First-principles data

With optB88-vdW//rev-vdW-DF2, we obtain for MoO2I2 adsorbed on the Mo (111) facet (remark: the same calculation in rev-vdW-DF2 missed its lab check on binding energies; a bond is so stretched that an adsorbate may be little more than its pieces; some starts fell apart, so it may be short-lived) a free energy of adsorption with harmonic vibrational contributions at 200 °C and 10 Pa of -5.71 eV, a free energy of adsorption with harmonic vibrational contributions at 300 °C and 10 Pa of -5.42 eV and a free energy of adsorption with harmonic vibrational contributions at 400 °C and 10 Pa of -5.13 eV.